Crystal, Space group, System, Method, Remark, Result, lab value
RbLiRhF6, P312, "(11-20) surface, 5.3 Å film", DFT-PBEsol, -, maximum local spin moment 0.517 μ_B, -
tetragonal TaTi₂Ge, P4/mmm, "indium at the germanium position (In(Ge)), 1 in every 8 substituted", MS0, -, DOS near E_F (about ±0.4 eV) 0.825 states/eV per atom, -
tetragonal GaPd₂LaGe, P4/nmm, -, rev-vdW-DF2, doubtful: it includes the strain energy of another functional's geometry, ΔE_f -0.84 eV per atom, -
cubic SnTi₄Te₈(001) surface, F4̄3m, film 16.9 angstroms in thickness, DFT (LDA), -, magnetic moment per atom 0.14 Bohr magnetons per atom, -
rhombohedral ordered Sn₀.₁₂₅Ge₀.₈₇₅, R3, "indium at the germanium position (In(Ge)) (site 1 of 3), 1 in every 28 substituted", DFT-HSE06, -, energy of substitution 0.36 eV, -
Ca2Zn3Ga4Sn, C222, "In substituting for Zn (8-fold site), 1 in 9", DFT-PBEsol, -, DOS near E_F (about ±0.4 eV) 0.261 states/eV per atom, -
orthorhombic ordered Ga₀.₅In₀.₅As(110) surface, Pmc2₁, film 3.6 angstroms in thickness, DFT-HSE06, -, IP 5.62 eV, -
hexagonal bismuth (Bi), P6₃/mmc, "(0001) slab, film 10.4 angstroms in thickness", DFT-PBEsol, -, E_vac − E_F 3.99 eV, Bi (R-3m): work function = 4.22 eV (photoelectric)
trigonal Al₂BP₂As(112̄0) surface, P3m1, film 7.4 angstroms in thickness, DFT-HSE06, doubtful: it includes the strain energy of another functional's geometry, E_surf 0.85 J/m2, -
trigonal In₃Au₃Ni₃Pd, P3m1, "neutral gold monovacancy (V(Au)) (next to 3 Au, 3 In and 5 Ni), relative to the pure elements, supercell of 30 atoms", r²SCAN+rVV10, doubtful: it includes the strain energy of another functional's geometry, formation energy 1.85 eV, -
orthorhombic ordered Ge₀.₂₅Si₀.₇₅(100) surface, Pmmn, "H-passivated thin film, t = 7.8 Å", HISS, -, electron affinity 3.12 eV, -
hexagonal Al₂PtHf₆, P6̄2m, "neutral hafnium monovacancy (V(Hf)) (12-fold site), relative to the pure elements, supercell of 27 atoms", DFT (LDA), doubtful: it includes the strain energy of another functional's geometry, formation energy 3.54 eV, -
orthorhombic MgSiN2, Pna21, "Se substituting for N (site 1 of 2), 1 in 16", TASK, -, net spin magnetic moment per cell 0.994 μ_B; maximum local spin moment 0.177 μ_B, -
Ba3SrAu2O, Immm, -, DFT-PBEsol, -, ΔE_f -1.14 eV per atom, -
Cd4ZnS4Te, Imm2, -, r²SCAN+rVV10, -, volume 25.5 Å^3/atom, -
triclinic ordered Hf₀.₂₅Ti₀.₇₅Se₂, P1, -, DFT-r2SCAN, doubtful, average electron effective mass 2.31 m_e, -